Compound; Space group; Functional; Result
SnLa3; I4/mmm; r²SCAN; "⟨q_Bader⟩(La) 0.58 e; ⟨q_Bader⟩(Sn) -1.75 e"
CoAc3O6; Cmc21; r²SCAN+U; "⟨q_Bader⟩(Co) 1.55 e; ⟨q_Bader⟩(Ac) 2.26 e; ⟨q_Bader⟩(O) -1.39 e"
BaRhAgSb2; P4/nmm; r²SCAN+rVV10; "⟨q_Bader⟩(Ba) 1.27 e; ⟨q_Bader⟩(Rh) -0.76 e; ⟨q_Bader⟩(Ag) -0.18 e; ⟨q_Bader⟩(Sb) -0.17 e"
TaAc2KO6; C2/m; r²SCAN; "⟨q_Bader⟩(K) 0.85 e; ⟨q_Bader⟩(Ac) 2.28 e; ⟨q_Bader⟩(Ta) 2.84 e; ⟨q_Bader⟩(O) -1.38 e"
CrNiCs2Se4; C2/c; r²SCAN+rVV10; "⟨q_Bader⟩(Cs) 0.80 e; ⟨q_Bader⟩(Ni) 0.47 e; ⟨q_Bader⟩(Cr) 1.16 e; ⟨q_Bader⟩(Se) -0.81 e"
CaCuSn; Pnma; r²SCAN; "⟨q_Bader⟩(Ca) 1.36 e; ⟨q_Bader⟩(Cu) -0.57 e; ⟨q_Bader⟩(Sn) -0.79 e"
Zr3NiPt2Zn3; P-62m; r²SCAN; "⟨q_Bader⟩(Zr) 1.71 e; ⟨q_Bader⟩(Ni) -0.89 e; ⟨q_Bader⟩(Pt) -1.94 e; ⟨q_Bader⟩(Zn) -0.13 e"
Co2Tl3LiCl8; P-3m1; r²SCAN+U+rVV10; "⟨q_Bader⟩(Li) 0.92 e; ⟨q_Bader⟩(Tl) 0.79 e; ⟨q_Bader⟩(Co) 1.22 e; ⟨q_Bader⟩(Cl) -0.72 e"